SnBeLi2Se4 (space group I-4, tetragonal), at 1 GPa | DD-r2SCANH | calculated band gap 3.32 eV